Calculated properties

[HSE12s] TiSnS3Se, sheet (remark: doubtful): EA = 5.2 eV
[MVS] CaIr2O6 (P-31m), (10-11) surface plane, 6.6 Å film (remark: doubtful): EA = 5.3 eV
[SCAN] tetragonal TlS (I4/mcm), (101) surface plane, 10.2 Å film: EA = 3.7 eV
[r2SCAN] NiAs-type BaO, (11-20) surface plane, 7.5 Å film: EA = 0.5 eV [experimental value: BaO (Fm-3m): electron affinity = 0.6 eV (approximate, oxide cathode, photoemission and absorption thresholds)]
[r2SCAN] Ag2GeSTe2 (Cmc2_1), (100) surface plane, 19.5 Å film: EA = 4.6 eV
[HLE17] BiNbO4 (Cmc2_1), (110) surface plane, 3.8 Å film: EA = 5.2 eV
[PBEsol+D3(BJ)] K2MgH4 (I4/mmm), (100) surface plane, 10.0 Å film: EA = 0.9 eV
[HSE06] ScBiTe3, neutral Sc monovacancy in a sheet, 35-atom cell (remark: doubtful): EA = 5.7 eV
[r²SCAN+D3(BJ)] InSbSe3 (P3m1), atomically thin sheet, 1 layer (remark: doubtful): EA = 4.4 eV
[LDA] Te2As2Se, atomically thin sheet: EA = 4.6 eV
[r²SCAN+D3(BJ)] HBiSe2O6, neutral O vacancy (site 5 of 6) in a sheet, 30-atom cell (remark: doubtful): EA = 2.4 eV
[r2SCAN] Sr2Zn2GeSn (P-6m2), (11-20) surface plane, 4.5 Å film: EA = 2.8 eV